MnTi2O6 (P42/mnm), neutral Mn vacancy; r2SCAN+U; net moment change per monovacancy (ΔM_vac): 5 μ_B
Cu3AsTe4 (I-42m), neutral V_{Cu}; r2SCAN+rVV10; net moment change per monovacancy (ΔM_vac): 0.00 μ_B
Pd7InSi2 (I4/mmm), neutral Pd vacancy; r²SCAN; net moment change per monovacancy (ΔM_vac): 0.00 μ_B
AgZn2O(BO3) (P21/c), neutral V_{O}; HSE06; net moment change per monovacancy (ΔM_vac): 0.00 μ_B
wolframite-type MnMoO4 (P2/c), neutral V_{O}; r2SCAN+U; net moment change per monovacancy (ΔM_vac): 0.00 μ_B
Ga5As3Se3 (Pmm2), neutral V_{Se}; r²SCAN; net moment change per monovacancy (ΔM_vac): 0.00 μ_B
BaNd2NiO5 (Immm), neutral O vacancy; r2SCAN+U (remark: 4f moments left out); net moment change per monovacancy (ΔM_vac): 0.00 μ_B
intermetallic FeCoNi3 (Cmcm), neutral V_{Ni}; r²SCAN; net moment change per monovacancy (ΔM_vac): -0.69 μ_B
magnesium zinc titanium oxide (MgZnTi2O6) (R3), neutral V_{O}; r²SCAN; net moment change per monovacancy (ΔM_vac): 0.00 μ_B
Sr2Nb5O9 (P4/mmm), neutral O vacancy; r²SCAN; net moment change per monovacancy (ΔM_vac): 0.00 μ_B
hafnium zirconium carbide (HfZrC2) (R-3m), neutral V_{C}; r²SCAN; net moment change per monovacancy (ΔM_vac): 0.00 μ_B
CdInSbTe (Pmm2), neutral Cd vacancy; r2SCAN+rVV10 (remark: unsure); net moment change per monovacancy (ΔM_vac): 0.00 μ_B